DFT results

compound  space group  case  method  remark  result  experiment
zinc-blende BeSe  F-43m  neutral H interstitial, 54-atom cell  GGA-PBEsol  doubtful: the moment doesn't fit the electron count, so bands are partly filled on this k-mesh  computed widest gap in the density of states around E_F 1.389 eV; computed highest occupied to lowest unoccupied eigenvalue gap 0.000 eV  undoped BeSe (adamantine, F-43m): band gap 4.3 eV (300 K)
orthorhombic ordered In0.6Al0.4As0.4Sb0.6  Imm2  (100) surface, 4.4 Å thick film  rev-vdW-DF2  -  computed bandgap 1.0 eV  -
RhO2  P42/mnm  -  SevenNet-l3i5 (machine-learned potential)  -  atomic volume 11 Å³ per atom  -
InGaTe2  P-6m2  Cl substituting for Te (next to 3 Ga), 1 in 16  PBE+D3(BJ)  -  energy of substitution 0.0 eV  -